{"formula": "Re2Pd5Cu", "sg": "I4/mmm", "xc": "BEEF-vdW", "computed band gap [eV]": 0.0}